Simulation summary

Crystal; Space group; System; Functional; Remark; Result
gaseous NiCl2(C2H4); -; -; PBE0-D3(BJ); -; energy of the broken-symmetry singlet relative to the triplet 35.7 kJ/mol
formation of AlCl2* and N(CH3)2* from Al(N(CH3)2)Cl2* on the Al3Ta(110) surface terminated by aluminum; -; -; rev-vdW-DF2; this method puts whole depositions too far uphill; reaction energy (each species adsorbed separately) 0.66 eV
gaseous Zr(NEt2); -; name: (diethylamido)zirconium; CCSD(T)//ωB97X-D3(BJ); not checked against measurements; anion vertical detachment energy 0.49 eV
pristine (10-10)-oriented slab of wurtzite-phase ZnO; -; "C atom (in C9H24HfN3; bonded to 3 H and C; one of 3 alike) of the adsorbed product of the step Hf(NEtMe)4 → Hf(NEtMe)3* + NEtMe*, surface coverage 0.75 nm⁻²"; HSE06 ΔSCF on r2SCAN+rVV10 geometries; "not checked against measurements; the product may have lower forms"; core-level C 1s binding-energy shift (relative to C bonded to 3 H and C in gaseous Hf(NEtMe)4) -0.02 eV
Zr(NEtMe)4 adsorbed on a free sheet of graphene; -; adsorbed without dissociation, 0.77/nm²; r2SCAN+rVV10; not checked against measurements; adsorption energy (negative if bound) -0.78 eV
clean Si(001)-2×1, with one P atom just under the site; -; reaction SiH2Cl2(g) → SiHCl2* + H* (dissociative adsorption) at the two atoms of one dimer (bare Si and bare Si), 2.36 nm² cell; RPBE//r2SCAN+rVV10; r2SCAN+rVV10 missed its lab check on barriers; "activation barrier (from the adsorbed state) 0.29 eV; transition-state energy (relative to the separated reactants) 0.48 eV; reverse barrier 2.11 eV; overall barrier (largest rise from any state to a later one) 0.48 eV"
zinc-blende ZnSe; #216; substitutional P impurity at the Zn site (P_Zn); DD-RSH-CAM; -; highest stable charge 3 e
amorphous SiO2 with 4.1×10¹⁴ OH/cm²; -; "reaction O-[C4H12NSi]* + Hf(NEtMe)4 → O-Hf(NEtMe)3* + [C4H12NSi]NEtMe (Hf(NEtMe)4 = tetrakis(ethylmethylamido)hafnium) at a full inhibitor layer of bis(dimethylamino)dimethylsilane (bound by SiMe2(NMe2)2 + H* → SiC4H12N* + C2H7N; 2.1 per nm²), less one molecule per cell,, 1.45 nm² surface unit cell"; r2SCAN+rVV10; "one patch of a glass that a learned potential made; the reference layer relaxed to a lower form; the slab has a lower form"; "reacting Si-N distance at the transition state 2.55 Å; reacting Hf-O distance at the transition state 2.84 Å; reacting Si-O distance at the transition state 1.76 Å; reacting Hf-N distance at the transition state 2.21 Å"
gas-phase dissociative ionization e⁻ + Zn(dmae) → Zn + dmae⁺ (rearranged) + 2 e⁻; -; dmae: 2-dimethylaminoethoxo; r2SCAN-D4//ωB97X-D3(BJ); not checked against measurements; thermochemical threshold energy at 0 K 6.82 eV
Al3Zr; Pm-3m; Zr vacancy; PBEsol; the same calculation in r2SCAN missed its lab check on diffusion in compounds; "migration barrier 3.40 eV; activation energy of diffusion, formation plus migration (stoichiometric crystal at 300 °C) 4.16 eV"
gas-phase dissociative electron attachment e⁻ + CuH(dmap) → Cu(dmap)⁻ + H; -; dmap: 1-dimethylamino-2-propoxo; PBE0-D3(BJ)//ωB97X-D3(BJ); not checked against measurements; thermochemical threshold energy at 0 K 1.86 eV
third intermediate in the aqueous cleavage of the Si-N bond of Si(NH2)(OH)2-NH2 (a cluster model of silicon nitride) by acid hydrolysis with H3O⁺; -; "3 further explicit waters, etchant at 1 mol/L, associative path; at this point: adduct"; B3LYP-D4/C-PCM; -; Si-N distance (bond to the leaving group) 1.973 Å
amorphous InGaZnO4 cooled from the melt at 3 K/ps; -; "O atom (bonded to 1 In, 1 Ga and 1 Zn; 3.20 Å from the defect) at interstitial H (charge -1; as a hydroxyl; nearest metals In at 2.3 Å, Ga at 2.5 Å, In at 2.5 Å, Ga at 2.8 Å and Zn at 3.0 Å)"; r2SCAN; "not checked against measurements; a learned potential made the glass; metals trap two of the electrons, and in HSE06 such forms are almost never as stable as charge +1; without the cell's charged background, about 0.2 eV higher per unit of positive charge; with the core hole its sign may differ"; "initial-state O 1s binding-energy shift (relative to its element's mean in the defect-free film) -0.25 eV; initial-state O 1s binding-energy shift (relative to the same atom without the defect) 0.03 eV"
H-terminated Si(110); -; "reaction Ga(CH3)3(g) + H* → Ga(CH3)2* + CH4(g) (exchange with a surface group; the two bonds swap partners) at a surface Si atom, 1.25 nm² surface cell"; r2SCAN+rVV10; its k-points omit Γ, so the gap may be too wide; "highest occupied level of the slab (before the step, relative to vacuum) -5.30 eV; lowest unoccupied level of the slab (before the step, relative to vacuum) -3.23 eV; highest occupied level of the slab (after the step, with any gaseous product gone, relative to vacuum) -5.09 eV"
Ru; #194; step edge parallel to [0001] between (10-10) terraces, single-height step modelled by the stepped (3-1-20) surface without reconstruction, terraces 6.7 Å across ending in two closely spaced planes, edge termination ranked second in stability by PBEsol, whose most undercoordinated atom is 5-coordinate Ru, for the 8-coordinate Ru atom counting neighbours out to 3.15 Å; PBEsol; -; "outward displacement from the bulk site (normal to the vicinal surface) -0.12 Å; mean change in its bond lengths from the bulk -1.1 %; centre of its occupied d states (relative to the Fermi level) -2.64 eV"
reaction Mo((CH3)3CN)* → Mo(CH3C(CH2)(CH3)N)* + H* on Mo(110); -; -; optB88-vdW//rev-vdW-DF2; "the same calculation in rev-vdW-DF2 missed its lab check; a bond is so stretched that an adsorbate may be little more than its pieces; a ligand is bound by another atom than usual; the barrier may be too low, as DFT didn't follow the whole path"; activation barrier from the adsorbed reactant 0.83 eV